First-principles data

crystal; symmetry; case; experimental value; functional; remark; result
Ti2ZrBa3O9; P-3m1; neutral missing Ba atom (V_Ba) (site 1 of 2), 30 atoms/cell; -; PBEsol+SOC; -; "computed max. energy gap near EF 2.301 eV; computed gap between the highest occupied and lowest unoccupied levels 0.000 eV"
Ti4CoGe3; I4/mcm; -; -; r2SCAN meta-GGA; -; "unit cell dimension a 9.763 angstrom; unit-cell parameter c 4.985 angstrom; ρ 6.546 g/cc; average nearest-neighbour interatomic distance 2.518 angstrom; minimum distance between any two atoms 2.418 angstrom"
AlB2AsPSb; Cm; -; -; r2SCAN meta-GGA; -; E_form -0.01 eV per atom
AlAu; I4/mcm; (100) slab, thickness t = 13.1 Å; bulk AlAu (monoclinic B31, P21/m): band gap 0 eV (metallic, no gap); MVS; -; computed E_gap 0.00 eV
Fe4TaHf; F-43m; neutral missing Hf atom (V_Hf), 24-atom supercell, referenced to the pure elements; -; r2SCAN meta-GGA; -; E_f 3.76 eV
Al2ZnW; I-4m2; substitutional Zr impurity at the W site (Zr_W), site fraction 1/9; -; GGA-PBEsol; -; N(E) within ~0.4 eV of EF 0.259 states/eV per atom
ScY7Si8; C2/m; close dopant pair; -; HSE06 hybrid DFT; -; N(E) within ~0.4 eV of EF 0.409 states/eV per atom
AlTi3O; Cmcm; (110) slab, thickness t = 11.6 Å; -; GGA-PBEsol; -; N(E) within ~0.2 eV of EF 0.854 states/eV per atom
AlWN2; P3m1; -; -; r2SCAN meta-GGA; -; N(E) within ~0.2 eV of EF 0.232 states/eV per atom
AlPSiS; P3m1; -; -; r²SCAN+D3(BJ); -; mh* (harmonic average over directions) 0.554 m0
CaSrGe; P31m; substitutional Zr impurity at the Sr site (Zr_Sr), site fraction 1/9; -; HSE06 hybrid DFT; -; "computed gap between the highest occupied and lowest unoccupied levels 0.138 eV; cell spin magnetic moment 2 μ_B; largest local spin magnetic moment μ_spin 0.964 μ_B"
BiRhSe; P2_13; (001) slab, thickness t = 9.4 Å; -; vdW-DF-cx; -; work function φ 4.61 eV
ScPtCu; I4mm; -; -; SevenNet-l3i5 (machine-learned potential); without LO-TO splitting; highest optical phonon frequency at Γ 212 1/cm
Bi2In4Li2Se3S; C2; -; -; GGA-PBEsol; -; volume per atom 28.7 A^3/atom
Rh3CoAs4S4; R3; -; -; r2SCAN meta-GGA; -; volume per atom 15.8 A^3/atom
Al8PAs6Sb; Pmm2; -; -; r²SCAN+SOC; -; "computed max. energy gap near EF 1.260 eV; computed gap between the highest occupied and lowest unoccupied levels 1.260 eV"